According to optB88-vdW//r2SCAN+rVV10, MoOF4 adsorbed on a full inhibitor layer of acetic acid (bound by AcOH + OH* → C2H3O2* + H2O; 3.4 per nm²) on amorphous SiO2 with 4.1 OH per nm² (1.45 nm² cell) (remark: not checked against measurements; one patch of a glass that a learned potential made; the slab has a lower form) has an E$_{ads}$ of the molecule (negative = bound) of -1.08 eV.
At the HISS level, palladium incorporated on the aluminum sublattice (PdAl) in α-Al$_{2}$O$_{3}$ [R$\bar{3}$c, no. 167] (M$_{tot}$ = 1 μ_B at q = 0, M$_{tot}$ = 2 μ_B at q = -1) (remark: such values missed their lab check) shows a full width at half maximum of the emission band at 0 K for electron capture at charge 0 of 0.82 eV and a photoluminescence linewidth at 0 K for recombination of a valence-band hole with the defect in charge state -1 of 0.71 eV.
According to TASK on r2SCAN geometries, InGaZnO$_{4}$:Nb (R3m, 11.1% substitution on the In site, [Nb] = 1.4×10²¹ cm⁻³) (Ga and Zn on separate crystal planes, periodically arranged neutral dopants, cell fixed to the undoped r2SCAN one, site point group m, spin-orbit interaction omitted) (remark: the same calculation in HSE06 missed its lab check; another form is close in energy, and other methods may prefer it; dopant states pin the Fermi level, so the carrier count is an estimate) has a computed bandgap shift upon doping, measured between the host-like band edges of -0.015 eV.
At the LAK on r2SCAN geometries level, an O atom (neighbours Ga at 1.85 Å (which has 4 O), Zn at 2.07 Å (5 O), In at 2.09 Å (5 O); 2.71 Å from the defect) at an O vacancy (charge +1; the missing O was bonded to 2 In, 1 Ga and 1 Zn; nearest metals In at 2.1 Å, Zn at 2.2 Å, In at 2.4 Å, Ga at 3.0 Å and Zn at 3.1 Å) in amorphous 1:3:2 indium-gallium-zinc oxide (remark: not checked against measurements; a learned potential made the glass; this form is never the stable one in HSE06) shows an A$_{iso}$(¹⁷O) of -85.0 MHz, a smallest-magnitude principal value of the ¹⁷O hyperfine tensor of -76.0 MHz, an oxygen-17 principal hyperfine parameter A of intermediate magnitude of -77.0 MHz and a largest-magnitude ¹⁷O A-tensor principal component of -101 MHz.
According to HSE06 on r2SCAN+rVV10 geometries, antipolar orthorhombic (Pbca) ZrO$_{2}$ doped with 6.25 cat.% Ti (Zr$_{30}$Ti$_{2}$O$_{64}$ SQS supercell, one configuration, matched to the polar phase's (001) plane at +2% biaxial strain, own lowest-energy orientation) (remark: not checked against measurements) has an energy relative to the polar orthorhombic Pca2_1 film of 10.2 meV per formula unit.
At the RPBE on r2SCAN geometries level, Ru on Sc's site at the superlattice intrinsic stacking fault on (111) in Al3Sc [Pm-3m] (with a shift of 1/3[-1-12]) (remark: not checked against measurements; the reference site may not be converged; a lower structure may be missing) shows a ΔE$_{seg}$ (site adjacent to the fault plane, nearest position, negative = segregation favored) of -0.451 eV.
At the RPA+rSE@PBEsol//r2SCAN+rVV10 level, CO on the 2×1 reconstructed Si(100) surface terminated by one Cl per dimer atom (non-dissociative adsorption, θ = 0.85 nm⁻²) (remark: not checked against measurements) shows a binding energy to the surface (negative if bound) of -0.10 eV.
At the PBEsol ΔSCF on r2SCAN+rVV10 geometries level, an Al atom (bonded to 3 Cl, and to 2 Mo of the surface) of intact adsorbed AlCl3 on bare Mo(110) (coverage 0.89 per nm²) (remark: its lab check passed, but had no case like this; its calibration, in a metal, may not carry over; at best metastable, as a reacted form is lower) shows an Al 2p3/2 core-level binding energy (CLBE, Fermi-level reference, aligned to one measured peak) of 73.60 eV.
At the PBE0-D3(BJ)/SMD//B3LYP-D4 level, Si-N bond breaking by H2O (aqueous, Si3N4 cluster model Si(NH$_{2}$)$_{2}$(OH)-NHSiH$_{3}$) (associative pathway in pure water, 3 extra explicit H2O) (remark: this method missed its lab check; the change with temperature is unreliable; ωB97M-V's Si-N barriers are far below those from measured etch rates) shows a common logarithm of the transition-state theory (TST) rate per bond per second in pure water at 80 °C of 2.9 and a common logarithm of the transition-state theory (TST) rate per bond per second in pure water at 160 °C of 3.3.
According to ωB97M-V//PBE0-D3(BJ), gaseous RuH2(PF3)4 has a spin multiplicity of the lowest-energy spin state of 1.
At the CCSD(T)//ωB97X-D3(BJ) level, the gas-phase dissociative ionization e⁻ + MoMe(CO)3 → Mo(CO)3⁺ + CH3 + 2 e⁻ (remark: not checked against measurements) shows a minimum energy thermochemically required for the reaction at 0 K of 9.68 eV.
According to harmonic transition-state theory on optB88-vdW//rev-vdW-DF2, the elementary step CH$_{2}$CHCC* → CHCHCC* + H* on the Si-terminated (011) surface of PtSi (axes b < a < c) (remark: the same calculation in rev-vdW-DF2 missed its lab check on barriers) has a log10 of the reverse reaction rate per site in s⁻¹ at unit coverages and 300 °C of 0.7.
At the HSE06 level, arsenic incorporated on the silicon sublattice paired with a nitrogen interstitial defect (As$_{\mathrm{Si}}$–N$_{\mathrm{i}}$) in 4H-SiC [P6$_{3}$mc, no. 186] (4H polytype, charge +1, spin 1/2, on the quasi-cubic site of Si, about C1 symmetry, nucleus: C with 1 N at 1.35 Å, 1 Si at 1.80 Å and 1 As at 1.84 Å, with the most spin) shows a principal ¹³C hyperfine coupling constant of smallest magnitude of 8.90 MHz, a ¹³C hyperfine principal value A$_{2}$ (intermediate in magnitude) of 11.6 MHz, a largest-magnitude principal component of the carbon-13 HFC tensor of 208 MHz and a core-polarization contribution to the ¹³C isotropic hyperfine coupling constant of -77.3 MHz.
According to RPBE//rev-vdW-DF2, dissociation of adsorbed HN(CH$_{3}$)$_{2}$ into N(CH$_{3}$)$_{2}$* and H* on Si-terminated C54 TiSi$_{2}$(111) has an E$_{a}$ from the adsorbed reactant of 1.08 eV and a transition-state energy relative to the gas-phase reactant of 0.73 eV.
According to HSE06, O on P's site next to Zn on Ga's site in zinc-blende GaP [F-43m] (net spin 0 μB at charge 0 and 1 μB at charge -1) (remark: one charge is never the lowest (negative U)) has an ε(-/0) − E$_{v}$ of 2.01 eV and an E$_{c}$ − ε(-/0) of 0.25 eV.
At the PBE0-D3(BJ)//ωB97X-D3(BJ) level, the gas-phase ion-pair formation e⁻ + NEtMe2 → CH2NMe2⁺ + CH3⁻ + e⁻ (parent molecule: ethyldimethylamine) (remark: not checked against measurements) shows a minimum energy thermochemically required for the reaction at 0 K of 8.99 eV.
At the r²SCAN level, a Zn atom (neighbours O at 1.90, 1.92, 1.99 and 2.13 Å; nearest metal Zn at 2.83 Å; 2.36 Å from the defect) at interstitial H (charge +1; as a hydroxyl; nearest metals Zn at 2.3 Å, Zn at 2.4 Å, Zn at 2.4 Å, Zn at 2.6 Å and Zn at 2.7 Å) in amorphous 1:1:4 indium-gallium-zinc oxide (remark: such values missed their lab check; a learned potential made the glass; includes a lasting rearrangement of the glass; the sign means little, as η is near 1) shows a QCC C_Q for Zn-67 of 27.0 MHz and a η$_{Q}$ of 0.92.
According to optB88-vdW//rev-vdW-DF2, the splitting of surface-bound C$_{2}$H$_{4}$ into 2 surface-bound CH$_{2}$ fragments on aluminum-terminated RuAl(100) (remark: not checked against measurements) has a ΔE$_{rxn}$ (species adsorbed separately) of 0.66 eV.
At the r²SCAN level, fluorine hopping between interstitial positions in hafnon (HfSiO$_{4}$) (path: the lowest for long-range travel along one line, charge +1) (remark: a rival form or path lies close; not checked against measurements) shows a diffusion barrier at -1.5% volume change under isotropic (hydrostatic) strain of 1.616 eV, a diffusion barrier at +1.5% volume change under isotropic (hydrostatic) strain of 1.803 eV, a migration barrier E$_{m}$ (ε$_{biaxial}$ = -2%, (001) plane) of 1.649 eV, a migration barrier E$_{m}$ (ε$_{biaxial}$ = +2%, (001) plane) of 1.779 eV, a lowest migration barrier over all orientations with uniaxial stress along [100] giving -1% strain of 1.710 eV and a lowest migration barrier over all orientations with uniaxial stress along [100] giving +1% strain of 1.742 eV.
According to rev-vdW-DF2, the elementary step Co(CO)$_{3}$* + * → Co(CO)$_{2}$* + CO* on Si-terminated CoSi$_{2}$(111) (remark: this method puts whole depositions too far uphill) has a ΔE$_{rxn}$ (species adsorbed separately) of -1.07 eV.
According to PBE0-D3(BJ)//ωB97X-D3(BJ), the gas-phase dissociative ionization e⁻ + SnMe(CF3) → Sn(CF3)⁺ + CH3 + 2 e⁻ (remark: not checked against measurements) has a minimum energy thermochemically required for the reaction at 0 K of 10.07 eV.
According to RPBE//r2SCAN+rVV10, the reaction Ru(EtCp)(NC4H4) → C11H12NRu* + H* (by C-H scission; Ru(EtCp)(NC4H4) = (ethylcyclopentadienyl)(pyrrolyl)ruthenium) on clean tungsten (110) surface (1.13 nm² of surface per supercell) (remark: r2SCAN+rVV10 missed its lab check on barriers) has a transition-state energy relative to the separated reactants of -1.29 eV.
According to r2SCAN+rVV10, the clean NiAl(110) surface after uptake of 4.3 S atoms/nm² (periodic surface cell, 0.92 nm² in area) has a n$_{bb}$,broken per simulation cell of 0.0.
According to r²SCAN, a Ga atom (with a share of the trapped electrons; neighbours O at 1.87, 1.89 and 1.94 Å; nearest metal Ga at 2.42 Å; 3.14 Å from the defect) at interstitial H (charge -1; as a hydroxyl; nearest metals Ga at 2.4 Å, Zn at 2.6 Å, In at 2.6 Å, Ga at 3.0 Å and Ga at 3.1 Å) in amorphous InGaZnO4 of low density (4.75 g/cm³) (remark: a learned potential made the glass; metals trap two of the electrons, and in HSE06 such forms are almost never as stable as charge +1; includes a lasting rearrangement of the glass) has an increase in s-electron count within the atomic sphere relative to the same atom without the defect of 0.09.
At the r2SCAN+rVV10 level, tetrakis(tert-butoxo)hafnium adsorbed on a full inhibitor layer of acetylacetone (enol) (bound by Hacac → C5H7O2* + ½ H2; 2.5 per nm²) on clean ruthenium (0001) surface (1.57 nm² of surface per supercell) (remark: not checked against measurements) shows an E$_{ads}$ of the molecule (negative = bound) of -1.21 eV.
According to PBE0-D3(BJ) on r2SCAN+rVV10 geometries, the reaction Si-CH3 + HBr → Si-Br + CH4 of one molecule with one Si-CH3 bond in amorphous organosilicate dielectric (SiCOH) averaging 0.67 methyl groups per silicon atom (simulated as Si$_{27}$C$_{18}$O$_{45}$H$_{54}$) (at a typical Si–C linkage of 1.83 Å, target Si bonded to 3 O and 1 C, leaving C to 3 H and 1 Si, with Si–C–X angles of 109°, 110° and 113°) (remark: the same calculation in r2SCAN+rVV10 missed its lab check on reaction energies; the glass is a bond-switching model) has an overall reaction energy from the separated molecule and glass to the reacted glass and gaseous by-product (negative if exothermic) of -0.91 eV.
According to PBE0-D3(BJ)/SMD//B3LYP-D4, wet-chemical Si-H bond oxidation by aqueous H$_{2}$O$_{2}$ in a Si(GeH$_{3}$)(SiH$_{3}$)(OH)-H cluster representing SiGe (extra explicit H2O: 3, etchant: 1 mol/L, reaction type: multistep oxidation) (remark: this method missed its lab check; in ωB97M-V/SMD it lies below a neighboring minimum, so is no barrier from that side) has a ΔG at 25 °C from the separated reactants to the first transition state (Si–O bond formation with hydrogen transfer) of 67.5 kJ mol⁻¹.
At the LDA level, a 0°-aligned WSe$_{2}$/WSe$_{2}$ bilayer with both layers on AbA sites (under a normal load of 1 GPa, stacking sequence read from the bottom, uppercase = anion) (remark: not checked against measurements) shows an enthalpy relative to AbA BcB stacking of 108.71 meV per unit cell and a perpendicular distance between facing atomic planes of neighbouring layers of 3.636 Å.
According to scalar-relativistic r2SCAN, atomic Mn (isolated, charge 0) (lowest-energy UKS solution found) has a net number of unpaired spins of 5 and a highest occupied orbital energy of -4.55 eV.
At the r2SCAN-D4/SMD//B3LYP-D4 level, the aqueous oxidation of the Si-Ge bond of Si(GeH3)(OH)2-GeH3 (a cluster model of SiGe) by Cl2 (3 further explicit waters, etchant at 1 mol/L, one-step oxidation) (remark: this method missed its lab check; ωB97M-V's barriers for Ge and SiGe are far above those from measured etch rates) shows an overall free-energy barrier ΔG‡ (25 °C, largest climb from the reactants or any earlier minimum) of 41.1 kJ mol⁻¹ and a log10 of the reaction rate per bond in 1/s from the Eyring equation at 25 °C with 1 M etchant of 5.6.
At the rev-vdW-DF2 level, the reaction NH$_{3}$* + Cl* → NH$_{2}$* + HCl* on the Hf/N-terminated HfN(100) surface (remark: freeing the products takes more than this barrier; a reactant or product has no intact minimum) shows a breaking N-H bond distance at the TS of 2.33 Å, a hydrogen-chlorine distance in the activated complex (bond being formed) of 1.35 Å, a ν$_{imag}$ of the transition state (magnitude, slab frozen) of 148 cm^-1, a net QTAIM charge on the adsorbate in the transition state of -0.77 e and a ZPE correction to the forward barrier of -0.16 eV.
According to LAK on r2SCAN geometries, a Ga atom (bonded to 4 O; 3.05 Å from the defect) at an O vacancy holding one H (charge -1; as H on metal; the missing O was bonded to 3 Ga; nearest metals Ga at 1.6 Å, In at 1.8 Å, Ga at 2.1 Å, Ga at 3.1 Å and Ga at 3.4 Å) in amorphous indium gallium oxide with an atomic In:Ga ratio of 1:5 (remark: such values missed their lab check; a learned potential made the glass; metals trap two of the electrons, and in HSE06 such forms are almost never as stable as charge +1) has a C_Q (e²qQ/h) of ⁷¹Ga of -24.0 MHz.